Simulation summary

We ran r²SCAN+U on MnZr2O6 (space group C2/m) and found that its largest atomic moment is 2.74 μB, its magnetisation is 0.36 T and its lead of parallel spins over the best other order is 1 meV per magnetic atom. We ran r²SCAN on InAlSb2 (space group P-4m2) and found that its lattice thermal conductivity in its best direction at 300 K by the Boltzmann equation in r2SCAN is 18.46 W/(m K). When Sc2GaSn3 (space group Amm2) (spin-orbit: if heavy) is calculated with the bands' velocities (r²SCAN, with PBEsol's spin-orbit correction), the plasma energy in r2SCAN, with any correction for spin-orbit coupling is 5.03 eV. When Zr2WSi2 (space group P4/mbm) is calculated with r²SCAN, the bulk modulus is 181 GPa. We ran G0W0 from r²SCAN on ScAl2Ge2 (space group P-3m1) and found that its lifetime of electrons at 2 eV by G0W0 is 3.12 fs, its inelastic mean free path of electrons at 2 eV by G0W0 is 1.4 nm, its inelastic mean free path of electrons at 5 eV by G0W0 is 0.8 nm, its lifetime of holes at 2 eV by G0W0 is 15.8 fs and its inelastic mean free path of holes at 2 eV by G0W0 is 9.4 nm. When HgSnS (space group Pmn2_1) is calculated with HSE (remark: with spin-orbit coupling), the energy above competing phases is 44 meV/atom. When ScCuIn2 (space group I4/mmm) is calculated with r²SCAN, the net magnetic moment is 0.00 μB/atom. When BaAg2Au4 (space group I4/mmm) is calculated with r²SCAN, the bulk modulus is 84 GPa.